{"formula": "GeO₂ in non-crystalline form", "case": "reaction Ge-O + HCl → Ge-Cl + H-O of one molecule with one Ge-O bond, scission of one 1.74 Å bond chosen for its low-energy product, with 4 O around the attacked germanium and 2 Ge subtending 136° at the leaving oxygen", "xc": "PBE0-D3(BJ) on r2SCAN+rVV10 geometries", "remark": "the same calculation in r2SCAN+rVV10 missed its lab check on reaction energies; a learned potential made the glass; the attacked bond doesn't fully break", "reaction energy (from the free gas and the empty glass, negative if favourable) [eV]": -0.89}
{"formula": "Al₇BN₈", "sg": "Cm", "case": "Ar interstitial defect, chemically ordered alloy, growth conditions giving the lowest formation energy, Δμ(Ar) = 0 eV with respect to elemental Ar", "xc": "r2SCAN with HSE06 band edges", "remark": "a lower state may be missing; the guest may have taken a host atom's site; not checked against measurements", "formation energy with Fermi level at valence band top (charge +2) [eV]": 3.15}
{"formula": "wz-AlN alloyed with P at an anion fraction of 8.33%", "case": "unstressed, Al₄₈P₄N₄₄ simulation cell, polarization switching of 48 f.u. along the lowest unconstrained path identified", "xc": "LDA", "remark": "not checked against measurements", "switching barrier [meV per formula unit]": 86.8}
{"formula": "V_O–2F complex near the interface of a-La₂O₃ on a-SiO₂", "case": "distance from interface 1 into the amorphous La₂O₃: 0.5 Å", "xc": "HISS", "remark": "one site in one model; a metastable level in HSE06; the same calculation in HSE06 missed its lab check", "transition level above valence band of amorphous La2O3 (-1/-2) [eV]": 3.06}
{"formula": "a-Al₂O₃/a-InGaZn₄O₇ stack", "case": "O atom (bonded to 3 In at 2.06 to 2.33 Å; 2.1 Å from the defect's centre; 2.5 Å into the amorphous InGaZn4O7 from the interface) at an O vacancy (charge +2; 1.4 Å into the amorphous InGaZn4O7 from the interface) in a stack", "xc": "HSE06 ΔSCF", "remark": "atoms' shifts narrowly missed their lab check; one small model of the interface", "core-level O 1s binding-energy shift (relative to the mean line inside the amorphous InGaZn4O7 without the defect) [eV]": 0.32}
{"formula": "am-Ga₂O₃", "case": "O atom (bonded to 3 Ga; 2.64 Å from the defect) at an O vacancy with one H 3.0 Å away (charge -1; as H on metal; the missing O was bonded to 3 Ga; the metals nearest to the vacant site are Ga at 1.0 Å, Ga at 1.8 Å, Ga at 2.5 Å, Ga at 3.0 Å and Ga at 3.2 Å)", "xc": "LAK on r2SCAN geometries", "remark": "such values missed their lab check; a learned potential made the glass; metals trap two of the electrons; includes a lasting rearrangement of the glass", "quadrupole coupling C_Q of ¹⁷O [MHz]": 6.21}
{"formula": "conversion of surface-bound CH₃CH₂OH to surface-bound CH₃CH₂O and one H adatom on Mo(110) with acac preadsorbed at an areal density of 2.3 nm⁻²", "case": "1.75 nm² cell, acac: acetylacetonate", "xc": "rev-vdW-DF2", "remark": "this method missed its lab check on clean surfaces' barriers; the layer has a lower arrangement that the search missed; the barrier may be too high, as the path starts above the reactants' lowest state", "activation barrier from the adsorbed reactant [eV]": 0.63, "reverse activation barrier from the separately adsorbed products [eV]": 2.01}
{"formula": "V₂AlC", "sg": "P6₃/mmc", "case": "Bi dopant on a vanadium site", "xc": "r²SCAN", "remark": "not checked against measurements", "solution energy (against bulk Bi and bulk V) [eV]": 6.56}
{"formula": "substitutional Zn on the Sn site adjacent to a S vacancy in freestanding single-layer 1T-SnS₂", "xc": "rev-vdW-DF2", "remark": "the same atoms are lower as another defect; one charge is never the lowest in HSE06 (negative U); an unsure charge correction; such values missed their lab check", "transition level above valence band (+2/+1) [eV]": 0.12, "transition level below conduction band (+2/+1) [eV]": 1.37, "transition level relative to the vacuum level (+2/+1) [eV]": -6.83}
{"formula": "polar orthorhombic (Pca21) Hf0.5Zr0.5O2", "case": "(011) film at -2% biaxial strain, one quasi-random Hf16Zr16O64 cell, uniform polarization reversal with oxygen crossing the cation planes, through Pbcm", "xc": "HSE06 on r2SCAN+rVV10 geometries", "theoretical band gap (at the transition state) [eV]": 5.6}
{"formula": "amorphous SiO2 with 1.4 free OH per nm²", "case": "etch step (*O)SiF3 + H2O(g) → *OH + SiF3(OH)(g) (H2O breaking the last Si-O back bond; once the site has reacted with 2 HF), at the Si that starts bonded to F at 1.56, F at 1.57, F at 1.58 and O at 1.59 Å, whose 1.59 Å bond breaks, 1.45 nm² cell", "xc": "RPBE//r2SCAN+rVV10", "remark": "not checked against measurements; one patch of a glass that a learned potential made; one site of one small amorphous model; the surface is metastable, as it has a lower form", "adsorption energy before reaction (negative if bound) [eV]": -0.13, "reaction energy (from the separated reactants to the separated products) [eV]": 0.06, "reaction energy (from the separated reactants to the adsorbed products, before desorption) [eV]": 0.20, "desorption energy of the gaseous product [eV]": -0.14}
{"formula": "GeS₂ in non-crystalline form", "case": "reaction S-S + HBr → S-Br + H-S of one molecule with one S-S bond, at the bond giving the lowest saddle point located", "xc": "r2SCAN on r2SCAN+rVV10 geometries", "remark": "barely checked against measurements; a learned potential made the glass; probably about 0.2 eV too low, to judge by coupled cluster on molecules", "activation barrier (from the molecule's lowest state beside the bond) [eV]": 1.06}
{"formula": "hcp Co", "sg": "P6₃/mmc", "case": "Pd-vacancy complex, at the lowest point of the migration energy curve", "xc": "RPBE", "remark": "a rival form or path lies close; this method missed its lab check", "relaxation volume [Å³]": 2.1}
{"formula": "Ta₂N", "sg": "P-31m", "case": "Zn diffusing by the vacancy mechanism, substitutional on the Ta site, paired with V_Ta", "xc": "PBEsol on r2SCAN geometries", "remark": "not checked against measurements", "solute-vacancy binding energy (positive if they attract) [eV]": 0.21}
{"formula": "initially bare TiN(111), ending in Ti, then modified (N replaced by 3 Cl: 1.1 per nm²)", "case": "recoil ejection of Cl from the surface, kick along the outward normal to the Cl atom, which has 3 Cl-Ti bonds to the surface and is outermost, 0.93 nm² cell at 0 K", "xc": "r²SCAN", "mean length of its Cl-Ti bonds to the surface (before the kick) [Å]": 2.51, "Bader charge of the kicked Cl (before the kick) [e]": -0.73, "mean Bader charge of the Ti bonded to it (before the kick) [e]": 1.21}
{"formula": "corundum (Al₂O₃)", "case": "N interstitial defect, total spin moment of 0 μB in the +3 charge state and 1 μB in the +2 charge state", "xc": "HISS", "remark": "the same atoms are lower as another defect; such values missed their lab check", "relaxation energy (charge +3, from the geometry of charge +2) [eV]": 2.77, "Huang Rhys factor (charge +3, from the geometry of charge +2)": 32, "effective phonon energy (charge +3, along the +3/+2 configuration coordinate) [meV]": 83, "relaxation energy (charge +2, from the geometry of charge +3) [eV]": 6.44, "Huang Rhys factor (charge +2, from the geometry of charge +3)": 130, "effective phonon energy (charge +2, along the +3/+2 configuration coordinate) [meV]": 49}